DFT results

crystal & space group & case & theory & result & observed \\
\hline
NbYO$_4$ & #65 & at 12 GPa & DFT (PBE) & harmonic average of the effective mass of holes over crystal directions 2.163 mₑ & - \\
GeC & #6 & - & optB88-vdW & DOS within ~0.4 eV of E$_F$ 0.213 states/eV per atom & - \\
ordered AlTe$_{0.25}$Se$_{0.25}$S$_{0.5}$ & #156 & at 3 GPa & r2SCAN+D3(BJ) & frequency of the lowest Γ-point optical mode (negative values denote imaginary frequencies) 34.80 cm-1 & - \\
FeSi & #194 & started as NiAs type & DFT-LDA & E$_{form}$ -0.53 eV per atom & FeSi (FeSi type, P213): formation enthalpy = -19.2 kcal/mol \\